Calculated properties

1. the reaction CHCCHCC* → CCHCC* + CH* on Ru(0001): RPBE//rev-vdW-DF2 activation barrier from the adsorbed reactant 1.24 eV